First-principles data

pristine TiN(100), one impact of a neutral 25 eV Ar atom, incident along the normal, on a line that passes 0.63 Å from N at the top and 1.49 Å from Ti 0.2 Å below the top, slab at 0 K by r2SCAN molecular dynamics (remark: one trajectory, not a mean) => Ar projectile depth at deepest penetration (from the topmost host atom, positive downward) -0.54 Å, closest approach d_min of the incident particle to any N atom 1.72 Å, closest approach d_min of the incident particle to any Ti atom 1.80 Å, largest kinetic energy acquired by a recoiling Ti atom of the target 4.12 eV, largest kinetic energy acquired by a recoiling N atom of the target 4.99 eV